## SrPdGe2 (R-3m, no. 166)
r2SCAN results
interband ε2 (3 eV): 8.9
interband ε2 (5 eV): 5.9

## MgAg2Sb (P4/mmm, no. 123)
r2SCAN results
interband ε2 (3 eV): 13
interband ε2 (5 eV): 5.2

## Ca2PtIn6 (P-3m1, no. 164)
r2SCAN results
interband ε2 (0.5 eV): 92
interband ε2 (0.75 eV): 64
interband ε2 (1 eV): 56
interband ε2 (1.25 eV): 41
interband ε2 (1.5 eV): 26
interband ε2 (2 eV): 14

## Sc3Pd7Si4 (C2/m, no. 12)
r2SCAN results
interband ε2 (3 eV): 12
interband ε2 (5 eV): 6.6

## La3In (P63/mmc)
r2SCAN results
interband ε2 (0.5 eV): 71
interband ε2 (0.75 eV): 45
interband ε2 (1 eV): 39
interband ε2 (1.25 eV): 33
interband ε2 (1.5 eV): 36
interband ε2 (2 eV): 23

## Sc3RhGaAl2Si2 (Amm2, no. 38)
r2SCAN results
interband ε2 (0.5 eV): 25
interband ε2 (0.75 eV): 11
interband ε2 (1 eV): 21
interband ε2 (1.25 eV): 22
interband ε2 (1.5 eV): 21
interband ε2 (2 eV): 21

## Ca2Cu4AsP3 (P-4m2, no. 115)
r2SCAN results
interband ε2 (0.5 eV): 39
interband ε2 (0.75 eV): 20
interband ε2 (1 eV): 14
interband ε2 (1.25 eV): 7.9
interband ε2 (1.5 eV): 5.2
interband ε2 (2 eV): 3.8

## CaMn2Ge2 (I4/mmm, no. 139)
r2SCAN results
interband ε2 (0.5 eV): 22
interband ε2 (0.75 eV): 13
interband ε2 (1 eV): 8.3
interband ε2 (1.25 eV): 9.5
interband ε2 (1.5 eV): 13
interband ε2 (2 eV): 19